Simulation summary

- V5Ru4Co (space group P4/mmm), (001) plane strained biaxially by -1.5%: PBEsol magnetization M 0.2 μB/atom